First-principles data

At the r2SCAN, at 0 K, by one route level, MoTiNa₂O₆ (space group R3) shows a spontaneous polarization of 66.7 μC/cm².
According to r2SCAN+rVV10, at 0 K, by one route, Cs₂TeS₂ (space group Cmc2₁) has a spontaneous polarization of 37.6 μC/cm².
At the r2SCAN+D4, at 0 K, by one route level, MoO₃·H₂O (space group P2₁) shows a spontaneous polarization of 36.0 μC/cm².